Computed values

amorphous InGaZnO_x (In/Ga/Zn molar ratio 1/3/2), O atom (neighbours Ga at 1.87 Å (which has 4 O), Zn at 1.88 Å (3 O), In at 2.07 Å (5 O); 3.83 Å from the defect) at an O vacancy (charge 0; the missing O was bonded to 2 In, 1 Ga and 1 Zn; nearest metals In at 1.8 Å, Zn at 1.9 Å, In at 2.3 Å, Zn at 3.2 Å and Ga at 3.2 Å), 1 eV line broadening, absolute energy scale set by the measured peak of ZnO by r2SCAN with half a core hole (remark: such values missed their lab check; a learned potential made the glass; includes a lasting rearrangement of the glass) → energy of the 5th of 5 peaks in the oxygen K-edge X-ray absorption spectrum 547.2 eV
amorphous Ga-Zn oxide (Ga:Zn = 5:1), O atom (neighbours Ga at 1.85 Å (which has 5 O), Ga at 1.87 Å (4 O), Ga at 2.02 Å (5 O); 1.45 Å from the defect) at an O vacancy (charge +2; the missing O was bonded to 3 Ga; nearest metals Ga at 1.8 Å, Ga at 2.0 Å, Ga at 2.4 Å, Ga at 3.2 Å and Ga at 3.2 Å), 1 eV broadening, energy scale calibrated to ZnO's measured peak by r2SCAN with half a core hole (remark: such values missed their lab check; a learned potential made the glass) → energy of the 5th of 5 peaks in the oxygen K-edge X-ray absorption spectrum 545.8 eV